| Formula | Space group | System | Theory | Result |
|---|---|---|---|---|
| monoclinic BiIrO<sub>4</sub> | P2<sub>1</sub>/c | (001) face, 3.7 Å film | r2SCAN meta-GGA | CBM depth below vacuum 4.7 eV |
| MoO2Cl2 | - | F substituting for O (site 2 of 2) in a sheet, 1 in 8 | HSE06 hybrid DFT | ionisation energy 7.2 eV |